DFT results

VTeSe<sub>4</sub> (P-1); r2SCAN+rVV10; log-log slope of magnetic moment versus volume: 1.39; bulk modulus of elasticity: 21.6 GPa
LaYPd (P2<sub>1</sub>/c); r²SCAN; resistivity–mean free path product along the worst axis: 41.5 ×10⁻¹⁶ Ω m²
C4H7Cl3O (P21/c); HSE06; calculated bandgap: 5.21 eV
YPd<sub>4</sub>P<sub>2</sub> (Pnma); r²SCAN; zz component of the Y electric-field-gradient tensor in its principal axis system: -3.44 ×10²¹ V/m²; electric field gradient asymmetry η at the yttrium nucleus: 0.55
Cs2Pr2PaS6 (C2/m); r2SCAN+rVV10 shifted to the HSE06 gap (remark: 4f levels left out); calculated absorption onset relative to the band gap: 0.07 eV; direct optical absorption onset E<sub>onset</sub> at 10 μm⁻¹: 2.10 eV; direct contribution to the absorption coefficient at 589 nm: 11 per μm; ideal PCE at 0.5 μm absorber thickness (direct transitions only): 21.7 %
Sr<sub>5</sub>Pd<sub>2</sub>Ga (I4/mcm); r²SCAN; real part of the dielectric constant at a wavelength of 633 nm: -3.4; imaginary part of the relative permittivity at 633 nm: 14
Zr<sub>2</sub>IrPt (Pmc2<sub>1</sub>); r²SCAN; D(E<sub>F</sub>) with spin-orbit interaction: 0.86 per eV per atom; cohesive energy with SOC: 6.75 eV atom⁻¹
HfPdPtCu (I-4m2); r²SCAN; real part of the dielectric constant at a wavelength of 633 nm: 5.0; imaginary part of the relative permittivity at 633 nm: 24